Computed values

formula & symmetry & system & functional & remark & result \\
\hline
Sr$_2$PdNiAs$_4$ & Pm & Ag incorporated on the Pd sublattice (AgPd), 1 in 4 & MS-PBEl & doubtful: it includes the strain energy of another functional's geometry & ΔE$_{sub}$ 1.3 eV \\
VSnGe & P3$_2$12 & - & HSE06 & - & Poisson's ratio (Hill) 0.239; isotropic aggregate V$_P$ 5.261 km/s; transverse wave speed c$_T$ in a polycrystalline solid 3.081 km/s; elastic Debye temperature θ$_D$ 395.5 K \\
3R-silver indium oxide & - & Ca incorporated on the Ag sublattice (CaAg), 1 in 7 & r2SCAN & - & ΔE$_{sub}$ -3.2 eV \\
LiBC & P63/mmc & - & PBEsol & - & atomic volume 8 Å³ per atom \\